DFT results

When a 5-layer stack of WS2 in AbA BcB CaC AcA CaC stacking (stacking written from the bottom layer up, anion sites capitalized) is calculated with rev-vdW-DF2 (remark: not checked against measurements), the lattice constant a (taken from the isolated layer and kept fixed) is 3.170 Å, the interlayer binding energy per unit area per interface is 22.71 meV Å⁻², the ΔV (top vacuum − bottom vacuum) is -122.3 mV and the P_2D (out of plane, positive upward) is -1.083 pC/m.

We ran LDA on antiparallel BL SnS₂ in the AbC AcB → AbC BaC sliding transition (stacking written from the bottom layer up, anion sites capitalized) (remark: not checked against measurements) and found that its lattice constant a (taken from the isolated layer and kept fixed) is 3.619 Å, its shift in the vacuum electrostatic potential step, Δ(V_above − V_below) is -52.7 mV, its switchable 2D polarization (half the absolute change in out-of-plane dipole moment per unit area) is 0.233 pC/m, its barrier to relative in-plane translation of the layers is 22.12 meV per unit cell, its interlayer slip barrier per unit interface area is 1.950 meV Å⁻² and its maximum shear stress along the interlayer sliding path is 478 MPa.

When a 2 QL α-In₂Se₃ film (octahedral sides out, tetrahedral sides in) sheared from AcBbA BcCaB to AcBbA CaAbC stacking order (0.5 GPa pressure applied perpendicular to the layers, first letter is the lowest site, anion sites in capitals) is calculated with r²SCAN+rVV10 (remark: not checked against measurements; a layer's own planes slip at some shifts, so it may keep its form only by symmetry), the lattice constant a (taken from the isolated layer and kept fixed) is 4.028 Å, the shift in the vacuum electrostatic potential step, Δ(V_above − V_below) is 2.4 mV, the switchable 2D polarization (half the absolute change in out-of-plane dipole moment per unit area) is 0.011 pC/m and the maximum shear stress along the interlayer sliding path is 398 MPa.

When a 6-layer stack of InSe in AbbA BccB CaaC AbbA BccB CaaC stacking (stacking written from the bottom layer up, anion sites capitalized) is calculated with LDA (remark: not checked against measurements), the lattice constant a (taken from the isolated layer and kept fixed) is 3.951 Å, the ΔV (top vacuum − bottom vacuum) is -48.0 mV and the P_2D (out of plane, positive upward) is -0.425 pC/m.

When an antiparallel bilayer van der Waals heterostructure of SnS₂ on ZrS₂ switching from the AbC AcB to the AbC BaC state by sliding (stacking sequence read from the bottom up, capital letters denote anions, lattice-matched by strain) is calculated with LDA (remark: not checked against measurements), the lattice parameter is 3.613 Å, the shift in the vacuum electrostatic potential step, Δ(V_above − V_below) is -109.7 mV, the switchable 2D polarization (half the absolute change in out-of-plane dipole moment per unit area) is 0.485 pC/m, the sliding barrier (out of AbC AcB stacking) is 27.30 meV per unit cell, the sliding barrier per area (out of AbC AcB stacking) is 2.415 meV/Å² and the sliding barrier (out of AbC BaC stacking) is 5.10 meV per unit cell.

When a parallel bilayer of GaSe-type AlTe on InSe sliding from AbbA BccB to AbbA CaaC stacking (sites lettered from the bottom, anions in capitals, strained to a common lattice) is calculated with r²SCAN+rVV10 (remark: not checked against measurements), the lattice parameter is 4.042 Å, the biaxial strain ε applied to the InSe layer is 0.93 %, the biaxial strain of the GaSe-type AlTe layer is -0.86 %, the shift in the vacuum electrostatic potential step, Δ(V_above − V_below) is 19.6 mV, the switchable 2D polarization (half the absolute change in out-of-plane dipole moment per unit area) is 0.087 pC/m and the interlayer binding energy (in AbbA BccB stacking) is 14.52 meV/Å².

When a parallel bilayer of SnS2 on H-MoTe2 sliding from AbA BcA to AbA CaB stacking (stacking sequence read from the bottom up, capital letters denote anions, lattice-matched by strain) is calculated with rev-vdW-DF2 (remark: not checked against measurements), the lattice parameter is 3.592 Å.

When a 3-layer stack of BN in Ab Bc Ca stacking (stacking written from the bottom layer up, anion sites capitalized) is calculated with optB86b-vdW (remark: not checked against measurements), the lattice constant a (taken from the isolated layer and kept fixed) is 2.510 Å, the interlayer binding energy per unit area per interface is 24.95 meV Å⁻², the ΔV (top vacuum − bottom vacuum) is 284.7 mV and the P_2D (out of plane, positive upward) is 2.521 pC/m.

We ran optB86b-vdW on monolayer MoS₂ capped with two WS₂ layers in an overall AbA CaC AbA registry (stacking sequence read from the bottom up, capital letters denote anions, lattice-matched by strain) (remark: not checked against measurements) and found that its lattice parameter is 3.166 Å, its interlayer binding energy per unit area per interface is 25.02 meV Å⁻², its ΔV (top vacuum − bottom vacuum) is 36.8 mV and its P_2D (out of plane, positive upward) is 0.326 pC/m.

We ran optB86b-vdW on a 4-layer stack of WSi2N4 in AbBcBbA BcCaCcB AbBcBbA BcCaCcB stacking (sites lettered from the bottom, anions in capitals) (remark: not checked against measurements) and found that its lattice constant a (taken from the isolated layer and kept fixed) is 2.908 Å, its interlayer binding energy per unit area per interface is 27.57 meV Å⁻², its ΔV (top vacuum − bottom vacuum) is 142.0 mV and its P_2D (out of plane, positive upward) is 1.257 pC/m.

When a 4-layer stack of MoS2 in AbA CaC AcA CaC stacking (sites lettered from the bottom, anions in capitals) is calculated with optB86b-vdW (remark: not checked against measurements), the lattice constant a (taken from the isolated layer and kept fixed) is 3.161 Å, the interlayer binding energy per unit area per interface is 25.29 meV Å⁻², the ΔV (top vacuum − bottom vacuum) is 58.5 mV and the P_2D (out of plane, positive upward) is 0.518 pC/m.

When a vdW trilayer of MoSe₂ (AbA, bottom), WSe₂ (BaB, middle) and MoSe₂ (AbA, top) (stacking sequence read from the bottom up, capital letters denote anions, lattice-matched by strain) is calculated with optB86b-vdW (remark: not checked against measurements), the lattice parameter is 3.293 Å, the interlayer binding energy per unit area per interface is 25.29 meV Å⁻², the ΔV (top vacuum − bottom vacuum) is 0.0 mV and the P_2D (out of plane, positive upward) is 0.000 pC/m.

When an antiparallel bilayer of SnS2 on GaSe sliding from AbbA BaC to AbbA CbA stacking (stacking sequence read from the bottom up, capital letters denote anions, lattice-matched by strain) is calculated with rev-vdW-DF2 (remark: not checked against measurements), the lattice parameter is 3.729 Å, the shift in the vacuum electrostatic potential step, Δ(V_above − V_below) is -0.8 mV and the switchable 2D polarization (half the absolute change in out-of-plane dipole moment per unit area) is 0.004 pC/m.

We ran r²SCAN+rVV10 on a bilayer of WSSe (S-W-Se from the bottom) on MoSe2 sliding from AbA BaB to AbA CbC stacking (stacking sequence read from the bottom up, capital letters denote anions, lattice-matched by strain) (remark: not checked against measurements) and found that its lattice parameter is 3.267 Å, its biaxial strain ε applied to the MoSe₂ layer is -1.07 %, its biaxial strain of the WSSe (S-W-Se from the bottom) layer is 0.93 %, its magnitude of the electrostatic potential step across a lone WSSe layer on this lattice is 0.707 V, its shift in the vacuum electrostatic potential step, Δ(V_above − V_below) is -13.8 mV and its switchable 2D polarization (half the absolute change in out-of-plane dipole moment per unit area) is 0.061 pC/m.

When a bilayer of MoSSe (Se-Mo-S from the bottom) on MoSSe (S-Mo-Se from the bottom) sliding from AbA BaB to AbA CbC stacking (stacking written from the bottom layer up, anion sites capitalized) is calculated with rev-vdW-DF2 (remark: not checked against measurements), the lattice constant a (taken from the isolated layer and kept fixed) is 3.228 Å.

We ran r²SCAN+rVV10 on antiparallel BL PtS₂ in the AbC AcB → AbC BaC sliding transition (2 GPa pressure applied perpendicular to the layers, first letter is the lowest site, anion sites in capitals) (remark: not checked against measurements) and found that its lattice constant a (taken from the isolated layer and kept fixed) is 3.527 Å, its shift in the vacuum electrostatic potential step, Δ(V_above − V_below) is -269.5 mV, its switchable 2D polarization (half the absolute change in out-of-plane dipole moment per unit area) is 1.193 pC/m, its barrier to relative in-plane translation of the layers is 39.42 meV per unit cell, its interlayer slip barrier per unit interface area is 3.658 meV Å⁻² and its maximum shear stress along the interlayer sliding path is 903 MPa.

When a parallel bilayer heterostructure with the top HfS₂ layer translated over the bottom GaS layer from AbbA BcA to AbbA CaB stacking (stacking sequence read from the bottom up, capital letters denote anions, lattice-matched by strain) is calculated with rev-vdW-DF2 (remark: not checked against measurements), the lattice parameter is 3.608 Å, the shift in the vacuum electrostatic potential step, Δ(V_above − V_below) is 67.3 mV and the switchable 2D polarization (half the absolute change in out-of-plane dipole moment per unit area) is 0.298 pC/m.

When untwisted (0°) bilayer GaS under in-plane interlayer translation from AbbA BccB to AbbA CaaC (stacking written from the bottom layer up, anion sites capitalized) is calculated with optB86b-vdW (remark: not checked against measurements), the lattice constant a (taken from the isolated layer and kept fixed) is 3.592 Å, the shift in the vacuum electrostatic potential step, Δ(V_above − V_below) is 32.4 mV, the switchable 2D polarization (half the absolute change in out-of-plane dipole moment per unit area) is 0.143 pC/m, the single-layer 2D elastic constant C11 is 86.4 N/m and the single-layer 2D elastic constant C12 is 20.1 N/m.

When a 5-layer stack of WSe2 in AbA BcB CaC BcB AbA stacking (stacking written from the bottom layer up, anion sites capitalized) is calculated with optB86b-vdW (remark: not checked against measurements), the lattice constant a (taken from the isolated layer and kept fixed) is 3.297 Å, the interlayer binding energy per unit area per interface is 24.84 meV Å⁻², the ΔV (top vacuum − bottom vacuum) is 0.0 mV and the P_2D (out of plane, positive upward) is 0.000 pC/m.

We ran optB86b-vdW on a bilayer of WSSe (S-W-Se from the bottom) on WSSe (Se-W-S from the bottom) sliding from AbA BcB to AbA CaC stacking (stacking written from the bottom layer up, anion sites capitalized) (remark: not checked against measurements) and found that its lattice constant a (taken from the isolated layer and kept fixed) is 3.232 Å, its shift in the vacuum electrostatic potential step, Δ(V_above − V_below) is 136.9 mV, its switchable 2D polarization (half the absolute change in out-of-plane dipole moment per unit area) is 0.606 pC/m, its single-layer 2D elastic constant C11 is 138.3 N/m and its single-layer 2D elastic constant C12 is 26.7 N/m.

We ran rev-vdW-DF2 on a 5-layer stack of H-MoTe2 in AbA CaC AbA CaC AbA stacking (stacking written from the bottom layer up, anion sites capitalized) (remark: not checked against measurements) and found that its lattice constant a (taken from the isolated layer and kept fixed) is 3.523 Å, its interlayer binding energy per unit area per interface is 22.81 meV Å⁻², its ΔV (top vacuum − bottom vacuum) is 0.0 mV and its P_2D (out of plane, positive upward) is 0.000 pC/m.

We ran rev-vdW-DF2 on a bilayer of GaSe-type Ga2SSe (Se-Ga-Ga-S from the bottom) on H-MoTe2 sliding from AbA BaaB to AbA CbbC stacking (sites lettered from the bottom, anions in capitals, strained to a common lattice) (remark: not checked against measurements) and found that its lattice parameter is 3.603 Å, its shift in the vacuum electrostatic potential step, Δ(V_above − V_below) is 13.3 mV and its switchable 2D polarization (half the absolute change in out-of-plane dipole moment per unit area) is 0.059 pC/m.

We ran r²SCAN+rVV10 on R-stacked bilayer MoSe₂ sliding from the AbA BcB to the AbA CaC configuration (4 GPa pressure applied perpendicular to the layers, first letter is the lowest site, anion sites in capitals) (remark: not checked against measurements) and found that its lattice constant a (taken from the isolated layer and kept fixed) is 3.302 Å, its shift in the vacuum electrostatic potential step, Δ(V_above − V_below) is 188.4 mV, its switchable 2D polarization (half the absolute change in out-of-plane dipole moment per unit area) is 0.834 pC/m, its barrier to relative in-plane translation of the layers is 38.86 meV per unit cell, its interlayer slip barrier per unit interface area is 4.115 meV Å⁻² and its maximum shear stress along the interlayer sliding path is 1080 MPa.

When an In₂S₃ monolayer in the α-In₂Se₃ structural family (relaxed from a polar start, fourfold metal below and sixfold above) is calculated with r²SCAN+rVV10 (remark: another form is lower than the polar one), the lattice parameter is 3.870 Å.

We ran optB86b-vdW on antiparallel BL PtSe₂ in the AbC AcB → AbC BaC sliding transition (2 GPa pressure applied perpendicular to the layers, first letter is the lowest site, anion sites in capitals) (remark: not checked against measurements) and found that its lattice constant a (taken from the isolated layer and kept fixed) is 3.710 Å, its shift in the vacuum electrostatic potential step, Δ(V_above − V_below) is -214.7 mV, its switchable 2D polarization (half the absolute change in out-of-plane dipole moment per unit area) is 0.950 pC/m, its single-layer 2D elastic constant C11 is 72.1 N/m and its single-layer 2D elastic constant C12 is 20.2 N/m.

We ran LDA on a parallel bilayer heterostructure with the top PtSe₂ layer translated over the bottom GaSe layer from AbbA BcA to AbbA CaB stacking (stacking sequence read from the bottom up, capital letters denote anions, lattice-matched by strain) (remark: not checked against measurements) and found that its lattice parameter is 3.693 Å, its shift in the vacuum electrostatic potential step, Δ(V_above − V_below) is 166.7 mV, its switchable 2D polarization (half the absolute change in out-of-plane dipole moment per unit area) is 0.738 pC/m, its sliding barrier (out of AbbA CaB stacking) is 21.92 meV per unit cell, its sliding barrier per area (out of AbbA CaB stacking) is 1.856 meV/Å² and its sliding barrier (out of AbbA BcA stacking) is 20.55 meV per unit cell.

We ran LDA on a bilayer of WSSe (Se-W-S from the bottom) on MoSSe (Se-Mo-S from the bottom) sliding from AbA BcB to AbA CaC stacking (stacking sequence read from the bottom up, capital letters denote anions, lattice-matched by strain) (remark: not checked against measurements) and found that its lattice parameter is 3.186 Å, its shift in the vacuum electrostatic potential step, Δ(V_above − V_below) is 158.7 mV, its switchable 2D polarization (half the absolute change in out-of-plane dipole moment per unit area) is 0.703 pC/m, its energy barrier for sliding out of AbA CaC stacking is 25.58 meV per unit cell, its sliding energy barrier per unit area from AbA CaC stacking is 2.909 meV Å⁻² and its sliding barrier (out of AbA BcB stacking) is 13.56 meV per unit cell.

We ran LDA on a bilayer of H-MoSTe (Te-Mo-S from the bottom) on MoSe2 sliding from AbA BaB to AbA CbC stacking (stacking sequence read from the bottom up, capital letters denote anions, lattice-matched by strain) (remark: not checked against measurements) and found that its lattice parameter is 3.268 Å, its shift in the vacuum electrostatic potential step, Δ(V_above − V_below) is 19.2 mV, its switchable 2D polarization (half the absolute change in out-of-plane dipole moment per unit area) is 0.085 pC/m, its energy barrier for sliding out of AbA BaB stacking is 53.12 meV per unit cell, its sliding energy barrier per unit area from AbA BaB stacking is 5.745 meV Å⁻² and its sliding energy barrier from AbA CbC stacking is 0.51 meV per unit cell.

When a Ga₂S₃ monolayer in the α-In₂Se₃ structural family (εxx = εyy = +1%, geometry optimized from a polar structure, bottom metal CN = 4, top metal CN = 6) is calculated with r²SCAN+rVV10 (remark: not checked against measurements), the lattice parameter is 3.629 Å, the thickness between the outermost atomic planes is 5.87 Å, the height of the middle anion above the metals' mean is 0.327 Å, the P_2D (out of plane, positive upward) is -13.87 pC/m, the electrostatic potential offset of the upper vacuum from the lower vacuum is -1.567 V and the mean in-plane 2D stress (positive if tensile) is 1.55 N/m.

When an antiparallel bilayer of GaSe-type AlS on H-MoTe2 sliding from AbA BaaB to AbA CbbC stacking (stacking sequence read from the bottom up, capital letters denote anions, lattice-matched by strain) is calculated with optB86b-vdW (remark: not checked against measurements), the lattice parameter is 3.540 Å, the shift in the vacuum electrostatic potential step, Δ(V_above − V_below) is 42.9 mV and the switchable 2D polarization (half the absolute change in out-of-plane dipole moment per unit area) is 0.190 pC/m.

When a parallel bilayer heterostructure with the top SnS₂ layer translated over the bottom GaS layer from AbbA BcA to AbbA CaB stacking (stacking sequence read from the bottom up, capital letters denote anions, lattice-matched by strain) is calculated with optB86b-vdW (remark: not checked against measurements), the lattice parameter is 3.628 Å, the shift in the vacuum electrostatic potential step, Δ(V_above − V_below) is 51.0 mV and the switchable 2D polarization (half the absolute change in out-of-plane dipole moment per unit area) is 0.226 pC/m.

We ran rev-vdW-DF2 on antiparallel BL SnSe₂ in the AbC AcB → AbC BaC sliding transition (strain: -4% biaxial, stacking order: bottom → top, anions: uppercase) (remark: not checked against measurements) and found that its in-plane lattice constant held at that of the equally strained single layer is 3.685 Å, its shift in the vacuum electrostatic potential step, Δ(V_above − V_below) is -39.1 mV, its switchable 2D polarization (half the absolute change in out-of-plane dipole moment per unit area) is 0.173 pC/m, its single-layer 2D elastic constant C11 is 83.8 N/m and its single-layer 2D elastic constant C12 is 25.5 N/m.